Calculated properties

Compound	Space group	System	Theory	net spin moment [Bohr magnetons per atom]
CmAs	Fm-3m	(001) surface, 8.7 Å film	LDA	3.49
ordered EuSe0.5S1.5	Imm2	-	SOGGA	2.00
Heusler DyAu2In	-	-	PBEsol	1.18
Fe2P2O7(010)	C2/m	d_slab = 11.9 Å	r2SCAN+rVV10	0.73